Computed values

At the PBEsol level, a neutral palladium-on-scandium antisite defect (11-fold site) in Sc₅Pd₂As [Fmmm, orthorhombic] (32 atoms/cell) shows a density of states N(E) averaged over approximately E_F ± 0.4 eV of 0.920 states/eV per atom.